DFT results

compound; case; functional; mean distance from Al to 3 N neighbours (for the defect's Al) [Å]; bond length F-Si (at the defect) [Å]
sinoite (Si2N2O); defect pair of an aluminum dopant on a silicon site and a fluorine dopant on an oxygen site, C1 geometry, q = 0; PBEsol at r²SCAN's lattice; 1.796; 1.708